Task: estimate the r2SCAN-D4//ωB97X-D3(BJ) result for the gas-phase silylation TiI4 + Si2Cl6 → Ti(SiCl3)I3 + SiCl3I (remark: not checked against measurements).
Answer: activation enthalpy at 298 K (from separated reactants, singlet path) 236.6 kJ/mol

Q: What does rev-vdW-DF2 give for fluorine adatom layer on the silicon-terminated NiSi₂(111) surface (cell cross-section 1.15 nm^2) (remark: not checked against measurements; the surface itself rearranges; at best metastable in rev-vdW-DF2; may be far too high, as forms that rebuild the surface were set aside)?
A: The mean formation energy per adsorbate (15.6 per nm², against F2(g)) is -3.80 eV.

Task: estimate the r2SCAN+rVV10 result for a 5-atom Ru cluster on TiN(111), with a full layer of O in the places of the next N, and H on one O in three (lowest heaped or upright form) (remark: an idealized termination).
Answer: shortest Ru-Ru distance within the cluster 2.23 Å, shortest distance to a surface O atom 2.04 Å, net Bader charge on the cluster 0.52 e, net Hirshfeld spin moment on the cluster 1.3 μB and adhesion energy against the free cluster frozen in this shape (positive if bound) 3.34 eV

Q: What does r2SCAN+rVV10//rev-vdW-DF2 give for CH₂C(C)O/Ru(10-11) (remark: the same calculation in rev-vdW-DF2 missed its lab check)?
A: The formation energy (against CH4(g), H2O(g) and H2(g)) is 2.72 eV.

Task: estimate the DFT-r2SCAN result for a Ga atom (bonded to 4 O; 3.99 Å from the defect) at interstitial H (charge -1; as a hydroxyl; nearest metals Zn at 2.4 Å, Ga at 2.5 Å, Ga at 2.5 Å, In at 2.7 Å and Zn at 3.2 Å) in non-crystalline InGaZnO₄ (remark: not checked against measurements; a learned potential made the glass; metals trap two of the electrons, and in HSE06 such forms are almost never as stable as charge +1; includes a lasting rearrangement of the glass; without the cell's charged background, about 0.2 eV higher per unit of positive charge; with the core hole its sign may differ).
Answer: initial-state Ga 1s binding-energy shift (relative to its element's mean in the defect-free film) -0.23 eV and initial-state Ga 1s binding-energy shift (relative to the same atom without the defect) 0.04 eV

Task: estimate the RPBE ΔSCF on r2SCAN+rVV10 geometries result for a surface Ru atom (bonded to H, 6 Al and 4 Ru, and to Si of the adsorbate; 0.1 Å above the adsorbate-free surface's top heavy atom; one of 2 alike) beside reacted SiH3 (split into SiH (on Ru) and 2 × H (on Ru)) on clean RuAl(110) surface (adsorbate coverage of 1.00 per nm²) (remark: its lab check passed, but had no case like this; other products may be lower).
Answer: core-level Ru 3d5/2 binding-energy shift (relative to the substrate's own line) 0.37 eV

Task: estimate the r2SCAN on r2SCAN+rVV10 geometries result for a surface Ni atom (bonded to 4 Si, and to Cl of the adsorbate; 0.2 Å above the adsorbate-free surface's top heavy atom) beside reacted SiMe2Cl2 (split into C2H6ClSi (on Ni and Si) and Cl (on Si)) on clean NiSi(010) (Pnma setting, b the shortest axis) (adsorbate coverage of 0.89 per nm²) (remark: the thin slab distorts; the surface is metastable, as it has a lower form; other products may be lower).
Answer: Bader charge of Ni (ground state) -0.38 e and Bader charge of Ni (with the core hole, counting its charge) 0.00 e

Task: estimate the LAK result for LaZn₂ in Imma (relaxed using the r2SCAN functional, a the shortest axis and b the longest).
Answer: ballistic conductance per area (across the (001) plane) 0.491 ×10¹⁵ S/m², ballistic conductance per area (across the (100) plane) 0.518 ×10¹⁵ S/m², ballistic conductance per area (across the (010) plane) 0.539 ×10¹⁵ S/m², ballistic conductance per area (across the (110) plane) 0.555 ×10¹⁵ S/m², ballistic conductance per area (across the (101) plane) 0.515 ×10¹⁵ S/m² and ballistic conductance per area (across the (011) plane) 0.531 ×10¹⁵ S/m²

Task: estimate the ωB97X-D3(BJ) result for the gas-phase protolysis Ir(acac)3 + HCl → Ir(acac)2Cl + Hacac (Hacac: acetylacetone (enol), acac: acetylacetonate).
Answer: reaction entropy at 298 K and 1 bar 62.1 J/(mol K) and zero-point contribution to the reaction enthalpy 8.8 kJ/mol

Q: What does transition-state theory with Eckart tunneling on ωB97M-V//ωB97X-D3(BJ) give for the exchange reaction WCl₅(g) + SiH₂Cl₂(g) → WHCl₄(g) + SiHCl₃(g) (remark: not checked against measurements; strong spin-orbit coupling is left out)?
A: The log10 of the rate constant in cm³ molecule⁻¹ s⁻¹ (100 °C, high-pressure limit) is -23.2, the log10 of the rate constant in cm³ molecule⁻¹ s⁻¹ (200 °C, high-pressure limit) is -21.5, the log10 of the rate constant in cm³ molecule⁻¹ s⁻¹ (300 °C, high-pressure limit) is -20.4 and the log10 of the rate constant in cm³ molecule⁻¹ s⁻¹ (400 °C, high-pressure limit) is -19.5.

Q: What does r2SCAN+rVV10 give for the reaction O-AlCl2* + H2O → O-AlCl(OH)* + HCl (co-reactant's ligand exchange; following O-H* + AlCl3 → O-AlCl2* + HCl; the grafted Al is bonded to one O and one OH of the surface) on α-cristobalite SiO2(101) with 4.9 single silanols per nm² (1.63 nm² cell)?
A: The H-Cl distance at the transition state (a bond that the reaction forms) is 1.82 Å, the Al-O distance at the transition state (a bond that the reaction forms) is 1.84 Å, the O-H distance at the transition state (a bond that the reaction breaks) is 1.03 Å, the Al-Cl distance at the transition state (a bond that the reaction breaks) is 2.92 Å and the lower bound on the transition state's imaginary frequency is 136 cm-1.

Task: estimate the B2GP-PLYP-D3(BJ)//ωB97X-D3(BJ) result for gaseous SiClBr (name: bromochlorosilylene).
Answer: vertical ionization energy 9.74 eV and adiabatic ionization energy 9.31 eV

Task: estimate the ωB97M-V/C-PCM//B3LYP-D4 result for the aqueous cleavage of the Zr-N bond of Zr(OH)3-NH2 (a cluster model of the oxidised surface of a nitride of Zr) by water (3 further explicit waters, in pure water, hydrolysis) (remark: this method missed its lab check; the metal has fewer neighbors than in many solids, so may react far more easily than its film; the metal may hold too few waters; ωB97M-V's barriers on metals are below measured ones).
Answer: Gibbs energy barrier at 25 °C (largest rise from the reactants or any minimum reached first) 54.3 kJ/mol and log10 of the Eyring rate per bond in s⁻¹ (25 °C, in pure water) 3.3

Task: estimate the ωB97M-V//ωB97X-D3(BJ) result for the reaction SnH₃(SiH₃)(g) + e⁻ → SnH₂(SiH₃)⁺(g) + H(g) + 2e⁻ (remark: not checked against measurements).
Answer: thermochemical threshold energy at 0 K 10.27 eV

Q: What does ωB97X-D3(BJ) give for gaseous BClBr2⁺ (doublet, cation of: dibromochloroborane)?
A: The B-Cl distance is 1.665 Å, the B-Br distance (center to ligand) is 1.916 Å, the Br-B-Br angle is 96 degrees and the Br-B-Cl angle is 132 degrees.

Task: estimate the r2SCAN-D4//ωB97X-D3(BJ) result for the product complex in the Nb(CH₃O)₄(SiH₃) + SiH₃OCH₃ silylation channel of the gas-phase Nb(CH₃O)₅ + Si₂H₆ reaction (spin-zero state) (remark: not checked against measurements).
Answer: enthalpy at 298 K relative to the separated reactants 2.1 kJ/mol

Q: What does RPBE//rev-vdW-DF2 give for the reaction H2* + O* → OH* + H* on Mo(110) (remark: not checked against measurements)?
A: The reaction energy (each species adsorbed separately) is 0.15 eV.

Q: What does r2SCAN+rVV10 give for a C atom (in C8H24N4Ta; bonded to 3 H and N; one of 8 alike) of reacted Ta(NMe2)5 (split into C8H24N4Ta (on Al and O) and C2H6N (on Al)) on bare (0001) surface of α-Al₂O₃ (adsorbate coverage of 0.73 per nm²) (remark: other products may be lower)?
A: The shortest bond length C-H is 1.09 Å, the longest bond length C-H is 1.10 Å, the bond length C-N is 1.46 Å and the height above the adsorbate-free surface's top heavy atom is 3.0 Å.

Q: What does optB88-vdW//rev-vdW-DF2 give for C adatom layer on Ti₅Si₃(0001) terminated by both Si and Ti atoms (cell cross-section 1.44 nm^2) (remark: not checked against measurements; the surface itself rearranges; its magnetic state may differ from rev-vdW-DF2's; the program warned about an electronic state)?
A: The mean formation energy per adsorbate (4.2 per nm², against CH4(g) and H2(g)) is 0.04 eV and the mean formation energy per adsorbate (8.3 per nm², against CH4(g) and H2(g)) is 0.84 eV.

Q: What does r2SCAN+rVV10 give for hexafluoroacetylacetone (enol) adsorbed on bare Ge(100), with buckled dimers (p(2×2)) (coverage 0.78 per nm², intact) (remark: this method missed its lab check)?
A: The adsorption energy (negative if bound) is -1.87 eV.

Task: estimate the harmonic transition-state theory on RPBE//rev-vdW-DF2 result for the dissociation of adsorbed Ni(CH₂CHCH₂) into adsorbed Ni(CH₂CHCH) and H on the Al/Ni-terminated NiAl(110) surface.
Answer: log10 of the forward rate constant in s⁻¹ (200 °C) -2.5, log10 of the forward rate constant in s⁻¹ (300 °C) 0.0, log10 of the forward rate constant in s⁻¹ (400 °C) 1.8 and log10 of the backward rate constant in s⁻¹ (300 °C, per site at unit coverages) 8.0

Task: estimate the ωB97M(2)//PBE0-D3(BJ) result for the gas-phase reaction SiMe3(NHEt) → SiMe3(NH2) + C2H4 (remark: not checked against measurements).
Answer: reaction enthalpy at 298 K 66.9 kJ/mol

Task: estimate the DFT-r2SCAN result for Cl substituting for Al at the metastable form of the coincidence interface of Al3Sc(111) with N-terminated wurtzite AlN(000-1) (solute at the most compressed of the Al sites, 1.16 nm² of interface per solute, matching 4:13 surface unit cells, rotated 13.9°, AlN at 3.2% and 3.2% strain) (remark: not checked against measurements; an idealized interface, with no sites tried inside the AlN; the clean interface may be only metastable).
Answer: segregation energy from a substitutional site in bulk Al3Sc (negative if bound) -1.61 eV

Q: What does CCSD(T)//PBE0-D3(BJ) give for the gas-phase reaction MoO2Cl2(NH3) → MoO2Cl2 + NH3?
A: The bond dissociation enthalpy at 298 K is 68.0 kJ/mol.